r²SCAN run on Co2ScYGe4 (space group Pmma, #51) finished: E_f = -0.52 eV per atom
r²SCAN run on Zn2Ba3F10 (space group I4/mmm, #139), spin-unpolarized finished: E_f = -3.52 eV per atom
r²SCAN run on Na2ZnCo2O5 (space group P21/m) finished: E_f = -1.56 eV per atom
GGA-PBE run on Be3CuNa2P3 (space group Imm2, #44) finished: E_f = -0.33 eV per atom
r²SCAN run on Pt4Cu3Al (space group I4/mmm) finished: E_f = -0.46 eV per atom
r²SCAN run on Rh2Ni15La2 (space group R-3m, #166) finished: E_f = -0.14 eV per atom
r²SCAN+U run on MnAg2F4 (space group I4/mmm, #139) finished: E_f = -1.86 eV per atom
r²SCAN run on Th3Pb7Si6O25 (space group P1, #1) finished: E_f = -2.68 eV per atom
r²SCAN run on Al3Fe5O12 (space group P1, #1) finished: E_f = -2.24 eV per atom
r²SCAN run on L12 Fe3Pt (space group Pm-3m) finished: E_f = -0.15 eV per atom
GGA-PBE run on NiRh (space group I41/amd) finished: E_f = 0.02 eV per atom
r²SCAN+rVV10 run on Li4(B12H12)Cl2 (space group R-3) finished: E_f = -0.55 eV per atom
GGA-PBE run on Os4CaB4 (space group P4_2/n, #86) finished: E_f = -0.26 eV per atom
r²SCAN run on Co3ReZr2 (space group C2/m, #12) finished: E_f = -0.22 eV per atom
GGA-PBE run on CoCuKS3 (space group Cmcm, #63) finished: E_f = -0.45 eV per atom
HSE06 run on ScLaSe3 (space group Pnma, #62) finished: E_f = -2.13 eV per atom